formula	system	functional	remark	result
polar Pca2_1 HfO$_2$(001) slab between the (110) faces of two molybdenum electrodes shorted together	8 cation planes thick, bcc Mo strained to fit the film, abrupt single-domain model, polarization counted from cubic fluorite, with 1/2 O added and 1/2 H added for each outermost cation at its top interface, polarized toward the top interface	RPBE on r²SCAN+rVV10 geometries	the same calculation in HSE06 missed its lab check	conduction-band offset from the electrode Fermi level (P away from the interface) 1.71 eV; electron SBH at the interface on the head side of the polarization vector 1.61 eV; p-type SBH (polarization away from the interface) 2.84 eV; hole barrier height for polarization directed toward the interface 2.94 eV
Mo(110)/w-Al$_{0.67}$Sc$_{0.33}$N(0001)/Mo(110) capacitor in short circuit	8 cation planes thick, ordered alloy with zigzag chains of the rarer cation, bcc Mo strained to fit the film, abrupt single-domain model, with Al in place of the metal of the electrode's first plane at its top interface, polarized away from the top interface	TASK on r²SCAN+rVV10 geometries	the same calculation in HSE06 missed its lab check; an electrode reconstructed	conduction-band offset from the electrode Fermi level (P away from the interface) 1.05 eV; electron SBH at the interface on the head side of the polarization vector 1.82 eV; p-type SBH (polarization away from the interface) 3.01 eV; hole barrier height for polarization directed toward the interface 2.23 eV
WZ AlN(0001) between (0001)-oriented ruthenium plates with no voltage across them	8 cation planes thick, hcp Ru strained to fit the film, abrupt single-domain model, with 1/3 H added for each outermost cation at its top interface, polarized toward the top interface	PBEsol with a finer k-mesh on r²SCAN+rVV10 geometries	the same calculation in HSE06 missed its lab check	conduction-band offset from the electrode Fermi level (P away from the interface) 2.50 eV; electron SBH at the interface on the head side of the polarization vector 2.61 eV; p-type SBH (polarization away from the interface) 1.72 eV; hole barrier height for polarization directed toward the interface 1.61 eV
shorted Ir(110)/t-HfO$_2$(100) (P42/nmc)/Ir(110) capacitor	8 cation planes thick, clamped to the polar phase's lattice, pseudocubic indices, fourfold axis in the plane along the polar phase's long axis, fcc Ir strained to fit the film, abrupt single-domain model	TASK on r²SCAN+rVV10 geometries	the same calculation in HSE06 missed its lab check	(φ$_n$,top + φ$_n$,bottom)/2 2.71 eV; (Φ$_p$,top + Φ$_p$,bottom)/2 3.25 eV
short-circuited TiB$_2$(0001)/ZrO$_2$(001)/TiB$_2$(0001) capacitor with a polar Pca2_1 film and B-terminated electrodes	8 cation planes thick, AlB2-type TiB2 strained to fit the film, abrupt single-domain model, polarization counted from cubic fluorite	r²SCAN+rVV10	the same calculation in HSE06 missed its lab check	conduction-band offset from the electrode Fermi level (P away from the interface) 1.56 eV; electron SBH at the interface on the head side of the polarization vector 2.23 eV; p-type SBH (polarization away from the interface) 2.89 eV; hole barrier height for polarization directed toward the interface 2.23 eV
short-circuited VN(111)/ZrO$_2$(001)/VN(111) capacitor with a polar Pca2_1 film and N-terminated electrodes	8 cation planes thick, rock-salt VN strained to fit the film, abrupt single-domain model, polarization counted from cubic fluorite	r²SCAN+rVV10	the same calculation in HSE06 missed its lab check; the electrode is strained by up to 5.0%; an electrode reconstructed	electron SBH at the interface on the head side of the polarization vector 2.80 eV; hole barrier height for polarization directed toward the interface 1.65 eV
wurtzite Ga$_{0.67}$Sc$_{0.33}$N(0001) capacitor with shorted CoAl(110) electrodes	8 cation planes thick, ordered alloy with zigzag chains of the rarer cation, CsCl-type CoAl strained to fit the film, abrupt single-domain model	PBEsol with a finer k-mesh on r²SCAN+rVV10 geometries	the same calculation in HSE06 missed its lab check; the electrode is strained by up to 6.6%	conduction-band offset from the electrode Fermi level (P away from the interface) 1.01 eV; electron SBH at the interface on the head side of the polarization vector 1.66 eV; p-type SBH (polarization away from the interface) 2.04 eV; hole barrier height for polarization directed toward the interface 1.39 eV
a shorted capacitor of wurtzite Zn0.67Mg0.33O (0001) between N-ended MoN(0001) electrodes	8 cation planes thick, ordered alloy with zigzag chains of the rarer cation, NiAs-type MoN strained to fit the film, abrupt single-domain model	PBEsol on r²SCAN+rVV10 geometries	the same calculation in HSE06 missed its lab check; an electrode reconstructed; carriers spilled into the film in r2SCAN+rVV10, so barriers and fields reflect a pinned band edge, not the interface	conduction-band offset from the electrode Fermi level (P away from the interface) 1.73 eV; electron SBH at the interface on the head side of the polarization vector 1.20 eV; p-type SBH (polarization away from the interface) -0.09 eV; hole barrier height for polarization directed toward the interface 0.43 eV
short-circuited TiN(111)/Hf$_{0.5}$Zr$_{0.5}$O$_2$(001)/TiN(111) capacitor with a polar Pca2_1 film and N-terminated electrodes	8 cation planes thick, ordered alloy, rock-salt TiN strained to fit the film, abrupt single-domain model, polarization counted from cubic fluorite, with 1/2 H added for each outermost cation at its top interface, polarized toward the top interface	HSE06 band edges on the r²SCAN+rVV10 line-up	this method missed its lab check; an electrode reconstructed	conduction-band offset from the electrode Fermi level (P away from the interface) 3.09 eV; electron SBH at the interface on the head side of the polarization vector 4.35 eV; p-type SBH (polarization away from the interface) 2.71 eV; hole barrier height for polarization directed toward the interface 1.45 eV
short-circuited ZrN(111)/Al$_{0.75}$Y$_{0.25}$N(0001)/ZrN(111) capacitor with a wurtzite film and N-terminated electrodes	8 cation planes thick, ordered alloy with zigzag chains of the rarer cation, rock-salt ZrN strained to fit the film, single domain	HSE06 band edges on the r²SCAN+rVV10 line-up	this method missed its lab check; an electrode reconstructed; an interface reacted	conduction-band offset from the electrode Fermi level (P away from the interface) 2.86 eV; electron SBH at the interface on the head side of the polarization vector 2.02 eV; p-type SBH (polarization away from the interface) 1.21 eV; hole barrier height for polarization directed toward the interface 2.06 eV
short-circuited TiN(111)/Al$_{0.67}$Sc$_{0.33}$N(0001)/TiN(111) capacitor with a wurtzite film and Ti-terminated electrodes	8 cation planes thick, ordered alloy with zigzag chains of the rarer cation, rock-salt TiN strained to fit the film, abrupt single-domain model, with 1/3 N removed and 1/3 O added for each outermost cation at its top interface, polarized toward the top interface	PBEsol on r²SCAN+rVV10 geometries	the same calculation in HSE06 missed its lab check; the electrode is strained by up to 5.6%	conduction-band offset from the electrode Fermi level (P away from the interface) 0.48 eV; electron SBH at the interface on the head side of the polarization vector 0.64 eV; p-type SBH (polarization away from the interface) 2.34 eV; hole barrier height for polarization directed toward the interface 2.18 eV
polar Pca2_1 Hf$_{0.5}$Zr$_{0.5}$O$_2$(001) slab between the (110) faces of two tungsten electrodes shorted together	8 cation planes thick, ordered alloy, bcc W strained to fit the film, abrupt single-domain model, polarization counted from cubic fluorite, with 1/2 O removed and 1/2 F added for each outermost cation at its top interface, polarized toward the top interface	PBEsol on r²SCAN+rVV10 geometries	the same calculation in HSE06 missed its lab check	electron SBH at the interface on the head side of the polarization vector 1.62 eV